Al4Sb3As in P-43m, Al-site La, an ordered alloy, with the pure elements as reservoirs by r2SCAN+rVV10 with HSE06 band edges (remark: not converged with the cell's size; not checked against measurements) => formation energy with Fermi level in mid gap -0.11 eV, most stable charge with Fermi level in mid gap 0.00 e